Calculations on Na3TaSb2O9 in No. 164 with SevenNet-l3i5 (machine-learned potential) yield a V/N of 12.5 Å^3/atom. Calculations on Pb2SnSSe2(11-20) surface in No. 156 (film thickness 6.5 Å) with DFT (PBE) yield an ionisation energy of 4.41 eV. With DFT (PBEsol), we obtain for a neutral zinc-on-magnesium antisite (Zn_{Mg}) in MgZnSi2O6 in No. 146 (supercell of 40 atoms) a mean outward relaxation of the nearest neighbours around the defect of 0.016 Å and a maximum host-atom displacement of 0.024 Å. Calculations on Sn substituting for Ga in Y2ScGaN4 in R3m (1 in 4) with r2SCAN+rVV10+SOC (remark: doubtful: it includes the strain energy of another functional's geometry) yield an energy of substitution of 0.70 eV.